Calculated properties

Formula, Symmetry, Case, Functional, Remark, "Activation energy for Ni-vacancy-mediated diffusion at equilibrium under Ni-rich conditions, referenced to the most stable site [eV]", "Equilibrium activation energy for diffusion by the Ni vacancy mechanism, relative to its most stable site (Si-rich limit) [eV]"
Ni2Si, Pnma, "dissolved Zr, rich limits set by the pure elements or spontaneous vacancies, ignoring other compounds", r2SCAN meta-GGA, this method missed its lab check; this route is in doubt, 3.83, 1.74
cubic NiSi2, Fm-3m, "solute Fe atoms, chemical-potential range limited by precipitation of the pure elements or by vacancies forming spontaneously, without other compounds as competing phases", r2SCAN meta-GGA, this method missed its lab check, 6.24, 5.90